Simulation summary

Formula  Space group  Functional  Highest spin magnetic moment among all atomic sites [μ_B]  measured
NaFeO2 (sodium ferrite)  C2/m, #12  DFT (PBEsol)  3.631  NaFeO2 (β, Pna21): ordered moment = 4.2 μB (for Fe, 290 K)